First-principles data

EuNiCu2 (#160) | DFT-r2SCAN | formation energy -0.11 eV/atom
Sc2Au2Zn3 (#12), +2.4% equibiaxial strain in (100) | DFT-PBEsol | density of states within about 0.2 eV of the Fermi level 0.480 states/eV per atom | energy relative to the unstrained cell 8.039 meV/atom | mean in-plane stress, positive in tension 3.207 GPa
ordered Sn0.5Ge2.5Pb (#25) | DFT-r2SCAN | lattice constant a 4.261 Å | lattice constant b 8.676 Å | lattice constant c 6.199 Å | density 6.495 g/cm³ | mean distance to the nearest neighbour 2.575 Å | shortest distance from Pb to its first shell of neighbours 2.706 Å
LaCoZn3 (#221), at a pressure of 5 GPa | DFT (LDA) | density of states within about 0.2 eV of the Fermi level 0.763 states/eV per atom | largest spin moment on one atom 0.000 μB
Hf3S2SeTe3 (#146) | DFT-r2SCAN (remark: doubtful: it includes the strain energy of another functional's geometry) | formation energy -1.35 eV/atom
MgHfN2 (P3m1) | DFT-HSE06 | formation energy -1.43 eV/atom
C3H5NTe2 (#2) | HSE06+D3(BJ) | formation energy 0.12 eV/atom
ScTaCoSi2 (#12), (010)-plane biaxial strain: +2%, cell clamped out of plane | DFT-r2SCAN | density of states within about 0.2 eV of the Fermi level 0.629 states/eV per atom | energy relative to the unstrained cell 14.36 meV/atom | mean in-plane stress, positive in tension 7.534 GPa
SbAsTe3 (C2/m) | PET-OMAD-S+D3(BJ) (machine-learned potential) (remark: without LO-TO splitting) | highest zone-center phonon frequency 180 cm-1
MgSnPBi (#24) | TPSS | formation energy -0.14 eV/atom
NaBBr4 (#63) | HSE06@PBE | calculated smallest direct gap 5.757 eV
RbAgC2 (#123) | PET-MAD-S 1.6+D3(BJ) (machine-learned potential) | shear modulus (Hill average) 14.73 GPa | Young's modulus (Hill average) 38.33 GPa | elastic constant C11 29.69 GPa | elastic constant C12 18.18 GPa | elastic constant C13 1.37 GPa | elastic constant C33 276.9 GPa
Y4CoRhPd (P2/m) | SevenNet-l3i5 (machine-learned potential) | bulk modulus 69 GPa
Pt3Ni5 (#123) | EAM (force field) | elastic constant C44 92.37 GPa | Poisson's ratio (Hill average) 0.366 | longitudinal speed of sound in a polycrystal 4.231 km/s | transverse speed of sound in a polycrystal 1.947 km/s | elastic Debye temperature 285.0 K
PtPd5Ni6 (#25) | MACE-MPA-0 (machine-learned potential) | formation energy 0.04 eV/atom
CSe2 (#64) | r2SCAN+rVV10 (remark: doubtful) | lattice constant c 8.993 Å
GdCoPb5 (#123), +1% equibiaxial strain in (001) | DFT-HSE06 | volume 27.6 Å³/atom
MgCdY6In4 (P4/mmm) | DFT-r2SCAN | bulk modulus 60 GPa
TaZr2Ru4Ge2Si2 (#71) | PET-OMAD-S (machine-learned potential) (remark: without LO-TO splitting) | highest zone-center phonon frequency 443 cm-1
Ni2GeS4 (Fd-3m), -1.5% biaxial strain in the (001) plane | DFT-HSE06 (remark: doubtful: the cells may differ in a second way, such as a distortion that only some of them made, so their differences needn't come from the stated change) | energy relative to the unstrained cell -94.33 meV/atom | mean in-plane stress, positive in tension 10.05 GPa
SrAuAl (Pnma) | DFT-r2SCAN | formation energy -0.66 eV/atom
LiAgB2S4 (#82), shear strain of +1.12% between the [110] and [001] directions | DFT-HSE06 | calculated smallest direct gap 3.469 eV | energy relative to the unstrained cell 0.319 meV/atom | shear stress 0.585 GPa
LiLaSe2 (#166) | sX-LDA | mean electron effective mass 0.40 m_e
PbTaNbV2O11 (#160) | DFT-r2SCAN | mean electron effective mass 0.94 m_e
TiAgSi2 (#129) | DFT-PBEsol | elastic constant C33 195.0 GPa | elastic constant C44 78.55 GPa | Poisson's ratio (Hill average) 0.269 | longitudinal speed of sound in a polycrystal 6.301 km/s | transverse speed of sound in a polycrystal 3.543 km/s | elastic Debye temperature 476.8 K
La2C2P4ClF (Pm) | PET-MAD-S 1.6 (machine-learned potential) (remark: doubtful: it relaxed to a cell whose proportions differ from the given one's by over 8%; without LO-TO splitting) | highest zone-center phonon frequency 1319 cm-1
SrPdFeAs2 (#22), ε_[001] = +2.4%, uniaxial | MN15-L | net magnetic moment 0.00 μB/atom
Sc4BSb2 (#139) | DFT-r2SCAN | volume 22.0 Å³/atom
MgMnCoPt (#111), +1% equibiaxial strain in (100) | DFT-r2SCAN | volume 14.2 Å³/atom
ordered Sc2Si0.5Ge0.5O5 (#119), shear strain of +4.5% between the [110] and [001] directions | WC | calculated band gap 2.53 eV
HfZr2S2Te3Se (#1), Cm-type order, 31% pairs of dissimilar atoms | rVV10 | volume 28.5 Å³/atom
WS2, sheet | DFT (LDA) (remark: without LO-TO splitting) | highest zone-center phonon frequency 443 cm-1